Co diffusion along the Σ11 [1-10] symmetric tilt boundary with a (113) boundary plane in fcc Cu by PBEsol (remark: the same calculation in r2SCAN missed its lab check) → energy of the substitutional Co above the most stable state of Co there 0.00 eV, energy of the pair of substitutional Co and a vacancy on Cu sites above the most stable state of Co there 1.11 eV, energy of the Co interstitial or interstitialcy above the most stable state of Co there 2.08 eV